Calculated properties

| formula | space group | case | method | remark | result | measured |
|---|---|---|---|---|---|---|
| BiCrF6 | R-3 | - | r²SCAN+U and HSE06 | - | frequency of the most intense IR-active phonon 459 cm⁻¹; intensity of the strongest infrared line 1469 km/mol; total IR intensity 3667 km/mol; ω_LO,max 631 cm⁻¹ | - |
| gallium selenate | R-3 | - | r²SCAN | - | orientation-averaged linear CTE (1000 K) 9.6 ×10⁻⁶ K⁻¹; orientation-averaged linear CTE (1300 K) 9.8 ×10⁻⁶ K⁻¹ | - |
| alpha-cristobalite germania | P4_12_12 | - | r²SCAN | - | pressure coefficient of the highest-frequency mode -7.1 cm-1/GPa; mode Grüneisen parameter γ(ω_max) -0.15; lowest mode gamma of vibrations at 50 cm-1 or higher -0.17; volumetric elastic modulus 20 GPa | GeO2 (rutile, P42/mnm): bulk modulus = 258 GPa (K' fixed at 7) |
| Y3 Zn11 | Immm | - | r²SCAN | - | temperature coefficient of resistivity at 300 K 0.35 % per K; electrical resistivity at 77 K 5.8 micro-ohm cm; 300 K resistivity of a 8 nm line along the most conductive of the three axes 31 micro-ohm cm; current-weighted carrier mean free path ℓ (300 K) 5.6 nm; Drude scattering time τ at 300 K 8.8 fs; electronic thermal conductivity from the Wiedemann–Franz law at 300 K 24 W/(m·K) | - |
| B6 Ba3 H2 O13 | Pc | at 300 K | r²SCAN | - | phonon frequency below which 50% of the heat is carried 54 cm⁻¹; phonon frequency below which 90% of the heat is carried 622 cm⁻¹ | - |
| Bi4In2S9 | P-3c1 | - | r²SCAN+rVV10 | without LO-TO splitting | ω_max(Γ) 312 cm⁻¹ | - |
| Li6 Mo1 N4 | P4_2/nmc | at 600 K | r²SCAN | - | median mean free path (MFP) of heat-conducting phonons 15 nm; median heat-carrier speed 4.6 km s⁻¹; thermal-conductivity-weighted median phonon lifetime 3.0 ps | - |
| Ba3 N2 Ni1 O1 | P4/mmm | - | r²SCAN | - | u_rms of Ba along c at 298 K 0.095 Å; u_rms of Ba perpendicular to c at 298 K 0.101 Å; u_rms of Ni along c at 298 K 0.091 Å; u_rms of Ni perpendicular to c at 298 K 0.090 Å; u_rms of O along c at 298 K 0.109 Å; u_rms of O perpendicular to c at 298 K 0.142 Å | - |
| AgAlTeS | Cc | electrons | HSE06 with spin–orbit coupling | - | maximum power factor divided by relaxation time at 600 K with a Seebeck coefficient magnitude of at least 100 μV/K 4.8 ×10¹⁰ W/(m K² s); maximum power factor divided by relaxation time at 900 K with a Seebeck coefficient magnitude of at least 100 μV/K 10 ×10¹⁰ W/(m K² s) | - |
| Tl3AsS4 fangite | - | - | r²SCAN+rVV10 | - | u_rms(S) along a at 298 K 0.147 Å; root-mean-square displacement of sulfur atoms along b at 298 K 0.171 Å; u_rms of S along c at 298 K 0.157 Å | - |
| potassium lanthanum hexacyanoferrate(II) | P-31c | - | r²SCAN | without LO-TO splitting | ω_max(Γ) 2162 cm⁻¹ | - |
| La2CoIrO6 | P21/c | - | r²SCAN+U | - | root-mean-square displacement of La along one axis at 0 K 0.034 Å; root-mean-square displacement of Co along one axis at 0 K 0.040 Å; root-mean-square displacement of Ir along one axis at 0 K 0.026 Å; root-mean-square displacement of O along one axis at 0 K 0.058 Å | - |